- B1 Ca3 O3 Sb1 [P6_3/mmc, No. 194], point defect Si_B: r2SCAN with HSE06 band edges emission bandwidth at room temperature for hole capture by a center of charge -1 0.52 eV
- wurtzite gallium(III) nitride, Mn_Ga-Al_Ga pair: r²SCAN (2+/+) defect level above the top of the valence band 0.31 eV, (+/0) defect level above the top of the valence band 0.80 eV, (0/-) defect level above the top of the valence band 1.42 eV
- Er1 P4 Sm2 Y1 [P2/m, No. 10], point defect Vac_Sm×, site 1f at 0 0.5 0.5, Sm-rich: r²SCAN formation energy before relaxation 7.75 eV
- (110)-oriented O16 Sn7 Ti1 surface [Immm, No. 71], top layer 4 O, then TiSn3, from the bulk band edges: HSE06 ionisation energy 9.05 eV
- Br3 I1 Th1 [C2/m, No. 12]: r2SCAN+rVV10 monolayer ionization energy 7.25 eV, depth of the monolayer conduction band minimum below the vacuum level 3.91 eV, layer thickness d (between outermost atomic centres) 5.26 Å, stacking period per layer in the parent crystal 7.38 Å, nearest atom-pair distance across the interlayer gap 3.90 Å
- (001)-oriented potassium fluoroberyllate surface [Pnma, No. 62], top layer K, then 2 F, from the bulk band edges: HSE06 electron affinity (EA) -1.06 eV
- CNAS (Ca3Al3NbSi2O14), point defect P_Si: r2SCAN with HSE06 band edges no. of unpaired e⁻ (charge +1) 0.00, no. of unpaired e⁻ (charge 0) 1, no. of unpaired e⁻ (charge -1) 0.00
- chalcopyrite CuInSe2 [I-42d], Cu vacancy: r2SCAN with HSE06 band edges (0/-) defect level above the top of the valence band 0.03 eV, (0/-) defect level below the bottom of the conduction band 0.72 eV
- Cu3VAsO8 [P-1, No. 2], random substitutional alloy: r²SCAN mean nearest-neighbour V–O distance 1.72 Å, mean nearest-neighbour As–O distance 1.70 Å
- NaZnP [P4/nmm], Fe on Zn's site: DD-RSH-CAM (+/0) defect level above the top of the valence band 0.14 eV, (+/0) defect level below the bottom of the conduction band 2.01 eV
- (100)-oriented Ca1 Ga2 N2 Sr1 surface [P4mm, No. 99], top layer half a layer of SrGaN, then CaGaN: r²SCAN tensile surface stress τ averaged over in-plane directions 0.2 N/m
- (110)-oriented N8 Si6 Sr1 surface [Imm2, No. 44], top layer half a layer of Sr, then N, from the bulk band edges: HSE06 electron affinity (EA) 0.73 eV
- InGaAs2, S migration by the interstitial mechanism, ordered zinc-blende, charge 0: RPA+ on HSE06's orbitals (remark: The program warned of gap_may_close) migration energy barrier Em within the (0 0 1) plane 0.90 eV
- (11-20)-oriented Ba7 Ca1 Ir2 O12 surface [R32, No. 155], top layer 2 Ba, then 2 O, from the bulk band edges: HSE06 (remark: The ionisation energy lies outside the usual range, so it may be wrong) electron affinity (EA) 1.47 eV
- o-hafnia [Pca2_1, No. 29], Ta_Hf-La_Hf pair: PBE0 metastable (-/2-) defect level above the top of the valence band 5.70 eV, metastable (2-/3-) defect level above the top of the valence band 5.62 eV
- rock salt strontium telluride, Schottky pair: RPA+ on r2SCAN's orbitals (remark: not checked against measurements) E_form for widely separated, fully ionized defects 5.12 eV